Calculated properties

We ran r²SCAN on the (010) facet of Ca4AgCuN2 (space group Amm2, orthorhombic) (3.5 Å film) and found that its E_surf is 0.9 J/m^2.
We ran vdW-DF3-opt2 on the (10-10) facet of LaPt4Zn2Al (space group R-3m, rhombohedral) (6.2 Å film) (remark: doubtful: it includes the strain energy of another functional's geometry) and found that its E_surf is 1.6 J/m^2.
We ran HSE on the (110) facet of Ru4RhPt3 (space group P4mm, tetragonal) (7.6 Å film) (remark: doubtful: it includes the strain energy of another functional's geometry) and found that its E_surf is 2.8 J/m^2.
We ran HSEsol on the (100) facet of Np2Ni2In (space group P4/mbm, tetragonal) (10.5 Å film) (remark: not the ground state; doubtful: it includes the strain energy of another functional's geometry) and found that its E_surf is 1.3 J/m^2.
When the (001) facet of Sc2Ti2CBi2 (space group I4/mmm, tetragonal) (14.9 Å film) is calculated with r²SCAN, the E_surf is 0.5 J/m^2.
When the (100) facet of MoPt3 (space group I4/mmm, tetragonal) (5.8 Å film) is calculated with GGA-PBEsol, the E_surf is 2.7 J/m^2.
We ran MACE-MPA-0 (machine-learned potential) on the (110) surface of NbRhSb (space group F-43m) (10.9 Å film) and found that its E_surf is 1.4 J/m^2.
When the (110) facet of FrZnI3 (space group Cmc2_1, orthorhombic) (14.5 Å film) is calculated with PET-MAD-S 1.6 (machine-learned potential), the E_surf is 0.1 J/m^2.
When the (11-20) facet of KIrS2 (space group R-3m, rhombohedral) (9.3 Å film) is calculated with optB86b-vdW (remark: doubtful: it includes the strain energy of another functional's geometry), the E_surf is 1.1 J/m^2.
We ran r²SCAN on the (100) facet of Cs2TeCl4Br2 (space group I4/mmm, tetragonal) (7.5 Å film) and found that its E_surf is 0.1 J/m^2.
When the (110) surface of MoCoGa (space group F-43m) (9.8 Å film) is calculated with WC (remark: doubtful: it includes the strain energy of another functional's geometry), the E_surf is 2.7 J/m^2.
When the (10-10) facet of Sc4IrCu2Al (space group R-3m, rhombohedral) (5.3 Å film) is calculated with PET-MAD-S 1.6 (machine-learned potential), the E_surf is 1.7 J/m^2.
When the (111) facet of elemental manganese (space group Pm-3n, cubic) (6.6 Å film) is calculated with MEAM (force field), the E_surf is 1.5 J/m^2.
When the (110) surface of CaLaZn (space group I4mm) (7.6 Å film) is calculated with SevenNet-l3i5 (machine-learned potential), the E_surf is 0.4 J/m^2.
We ran PET-OMat-S (machine-learned potential) on the (110) facet of Ta2Nb2Mn (space group I4/mmm, tetragonal) (8.9 Å film) and found that its E_surf is 2.2 J/m^2.
When the (10-10) facet of Pd7Cu4Ga (space group P-3m1, trigonal) (11.0 Å film) is calculated with rev-vdW-DF2 (remark: doubtful: it includes the strain energy of another functional's geometry), the E_surf is 1.8 J/m^2.
We ran r²SCAN on the (001) surface of AlBiS2 (space group P2/c) (11.8 Å film) and found that its E_surf is 0.3 J/m^2.
When the (11-20) surface of Ni2AuSn4 (space group R-3m) (4.2 Å film) is calculated with r²SCAN, the E_surf is 0.9 J/m^2.
When the (001) surface of BaHfS3 (space group Pnma) (13.8 Å film) is calculated with SG4 (remark: doubtful: it includes the strain energy of another functional's geometry), the E_surf is 0.6 J/m^2.
When the (11-20) surface of ScIn2N3 (space group P3m1) (5.2 Å film) is calculated with AM05 (remark: doubtful: it includes the strain energy of another functional's geometry), the E_surf is 1.5 J/m^2.
When the (010) facet of Ga5Ge (space group Cmmm, orthorhombic) (17.9 Å film) is calculated with r²SCAN, the E_surf is 0.6 J/m^2.
When the (11-20) facet of Ba2Ag2AsSb (space group P-6m2, hexagonal) (7.0 Å film) is calculated with r²SCAN, the E_surf is 0.8 J/m^2.
When the (110) surface of V5RhPt4 (space group P4/mmm) (5.7 Å film) is calculated with optB88-vdW (remark: doubtful: it includes the strain energy of another functional's geometry), the E_surf is 2.7 J/m^2.
We ran r²SCAN on the (001) facet of Ti2Ge (space group I4/mmm, tetragonal) (21.4 Å film) and found that its E_surf is 1.6 J/m^2.